[DFT (PBEsol)] isolated Mn atom adsorbed on 1L-WS2 at +1.5% biaxial strain (remark: the same calculation in r2SCAN+rVV10 missed its lab check on barriers; a closer site of lower spin may have been missed; functionals disagree on its spin): E_a for hopping along the fast-diffusion direction = 0.386 eV
[r²SCAN+rVV10] a shorted capacitor of polar (Pca21) Hf0.5Zr0.5O2 (111) between Rh(111) electrodes, 6 cation planes thick, ordered alloy, fcc Rh strained to fit the film, abrupt single-domain model, polarization counted from cubic fluorite, with 1/2 N added for each outermost cation at its top interface, polarized toward the top interface, at the interface that the polarization points away from (remark: not checked against measurements): interlayer spacing between the last cation layer of the film and the first electrode layer = 2.87 Å, first-layer buckling of the electrode = 0.16 Å, QTAIM charge per unit area on the closer half of the electrode = 1.06 e/nm², mean Bader charge on the outermost oxygen atoms of the film = -1.22 e, maximum O–cation rumpling at the film's termination (positive for O outward) = 0.99 Å